Computed values

compound & case & theory & remark & result \\
\hline
graphite (0001) & one impact of a neutral 56 eV Ar atom, incident along the normal, on a line that passes 0.70 Å from C at the top and 0.72 Å from C at the top, slab at 0 K, at the moment of the greatest force on the projectile & r2SCAN molecular dynamics & the total energy wasn't well conserved; one trajectory, not a mean & kinetic energy of the projectile 23.40 eV \\
clean (0001)-oriented ruthenium surface & one impact of a neutral 15 eV Ar atom, launched straight down at a 0 K slab, toward a spot 0.1 Å from the highest Ru atom, on a line 0.10 Å from a top Ru and 1.48 Å from another Ru 2.0 Å below the top, depths counted down from the highest host atom, negative values lying above it & r2SCAN molecular dynamics & one trajectory, not a mean & kinetic energy of the projectile (at 68.9 fs) 4.66 eV; kinetic energy of the projectile (at 82.5 fs) 4.72 eV \\
clean (111)-oriented platinum surface & one impact of a neutral 4 eV Xe atom, 45° off normal, 0 K slab, initial line of flight 0.97 and 1.34 Å from two Pt atoms of the top layer, depth z positive into the slab from the outermost host atom & r2SCAN molecular dynamics & one trajectory, not a mean & kinetic energy of the projectile (at 1.3 fs) 4.06 eV; kinetic energy of the projectile (at 27.2 fs) 4.10 eV; kinetic energy of the projectile (at 53.6 fs) 4.13 eV; kinetic energy of the projectile (at 80.1 fs) 4.05 eV; kinetic energy of the projectile (at 107.2 fs) 3.53 eV; kinetic energy of the projectile (at 136.8 fs) 2.57 eV \\
Si(100)-(2×1) surface with all dimers doubly occupied by Cl (one per dimer atom) & one impact of a neutral 25 eV Ar atom, incident along the normal, aimed at a point 0.1 Å from the highest Si atom, on a line that passes 0.75 Å from Cl 1.9 Å above the top and 0.10 Å from Si at the top, slab at 0 K, depths below the host's highest atom, negative above it & r2SCAN molecular dynamics & one trajectory, not a mean & kinetic energy of the projectile (at 1.2 fs) 25.01 eV; kinetic energy of the projectile (at 7.1 fs) 24.94 eV; kinetic energy of the projectile (at 13 fs) 23.92 eV; kinetic energy of the projectile (at 19.3 fs) 18.08 eV; kinetic energy of the projectile (at 23.8 fs) 10.75 eV; kinetic energy of the projectile (at 29.6 fs) 6.18 eV \\
clean (100)-oriented tungsten surface & one impact of a neutral 8 eV He atom, incident along the normal, on a line that passes 1.41 Å from W at the top and 1.74 Å from W at the top, slab at 0 K, at the moment of the greatest force on the projectile & r2SCAN molecular dynamics & the total energy wasn't well conserved; one trajectory, not a mean & kinetic energy of the projectile 1.17 eV \\
HfO$_2$($\bar{1}$11) (monoclinic, clean surface) & one impact of a neutral 50 eV Ar atom, normal incidence, impact parameters 0.83 Å to O (1.0 Å deep) and 1.46 Å to Hf (1.5 Å deep), slab at 0 K, depth measured from the topmost host atom, positive inward & r2SCAN molecular dynamics & one trajectory, not a mean & kinetic energy of the projectile (at 0.8 fs) 50.03 eV; kinetic energy of the projectile (at 5 fs) 49.99 eV; kinetic energy of the projectile (at 9.2 fs) 49.53 eV; kinetic energy of the projectile (at 13.4 fs) 46.70 eV; kinetic energy of the projectile (at 17.9 fs) 36.32 eV; kinetic energy of the projectile (at 23.4 fs) 19.47 eV \\
bare Cu(111) & one impact of a neutral 25 eV Ar atom, incident along the normal, on a line that passes 0.71 Å from Cu at the top and 1.90 Å from Cu at the top, slab at 0 K, depths below the host's highest atom, negative above it & r2SCAN molecular dynamics & one trajectory, not a mean & kinetic energy of the projectile (at 38 fs) 4.52 eV; kinetic energy of the projectile (at 52.6 fs) 3.59 eV; kinetic energy of the projectile (at 67.2 fs) 4.74 eV; kinetic energy of the projectile (at 80.5 fs) 5.14 eV; kinetic energy of the projectile (at 106.3 fs) 5.28 eV; kinetic energy of the projectile (at 119.2 fs) 5.29 eV \\
single MoS$_2$ sheet & one impact of a neutral 5 eV Cl atom, incident along the normal, aimed at a point 0.1 Å from the highest Mo atom, on a line that passes 1.77 Å from S at the top and 1.80 Å from S at the top, slab at 0 K, depths below the host's highest atom, negative above it & r2SCAN molecular dynamics & one trajectory, not a mean & kinetic energy of the projectile (at 97.5 fs) 1.93 eV; kinetic energy of the projectile (at 116.5 fs) 2.01 eV; kinetic energy of the projectile (at 136 fs) 1.80 eV; kinetic energy of the projectile (at 156.6 fs) 1.64 eV \\